Simulation summary

Sr3Ti2SnO9 [P4/mmm] by PBEsol => electron effective mass 0.60 m_e
MgGa2S2Se2 [C2] by SevenNet-l3i5 (machine-learned potential) => bulk modulus 35 GPa
ZrTa3Nb4N8 [P3m1], +0.5% biaxial strain in the (0001) plane by rev-vdW-DF2 => density of states within about 0.4 eV of the Fermi level 0.235 states/eV per atom
WTi2VS8 [Cmm2], +3.6% biaxial strain in the (001) plane, other dimensions held by LDA => density of states within about 0.4 eV of the Fermi level 0.643 states/eV per atom, energy relative to the unstrained cell 35.66 meV/atom, mean in-plane stress, positive in tension 7.978 GPa
ZnSnSb2 [I-42d] by BLYP+D3 (remark: doubtful: the differences between the cells may be largely numerical noise or rounding; without LO-TO splitting) => highest zone-center phonon 192 cm-1
GaSb2BN4 [Pmm2] by rev-vdW-DF2 => volume 14 Å³/atom
ordered SnSe0.5Te0.5, free-standing 2D crystal by HSE06@PBE (remark: doubtful: the k-points may have missed a band edge, or a crossing of bands) => calculated smallest direct gap 1.158 eV
ordered Hf0.5Zr0.5Se2, free-standing 2D crystal, +3% uniaxial strain along a shortest lattice vector by LDA (remark: doubtful: the gap is so narrow that the bands may be inverted) => hole mass (harmonic mean over directions) 0.148 m_e